DFT-LDA gives HfSe6SnW [P3m1] (fixed VSnHfSe6 cell) a density of states within about 0.2 eV of the Fermi level of 0.229 states/eV per atom.